{"compound": "Ge7 Si5 Sn2", "space_group": "Imm2, #44", "system": "Imm2 ordered phase, 48% dissimilar pairs", "method": "GFN1-xTB (tight binding)", "total energy minus that of the Imm2 configuration in which 29% of pairs are unlike [meV/atom]": -17.77}